DFT results

| Compound | Symmetry | System | Theory | Exfoliation energy per unit area from dispersion-uncorrected HSE06 [meV/Å²] |
|---|---|---|---|---|
| AlScTe3 | Ama2 | scheme: MBD-FI, parts: layers | HSE06 without dispersion (on r2SCAN+rVV10's structures) | -1.1 |